Computed values

Task: estimate the HSE06 result for a (11-20) surface slab of KNaGe2As2 (about 8 Å thick, with Ag for the outermost Na) (remark: doubtful: the cells may differ in a second way, such as a distortion that only some of them made, so their differences needn't come from the stated change).
Answer: ionization energy 3.6 eV

Task: estimate the HLE17 result for a (100)-oriented monoclinic SrTcO3 surface (space group C2/m) (18.2 Å film).
Answer: ionization energy 5.0 eV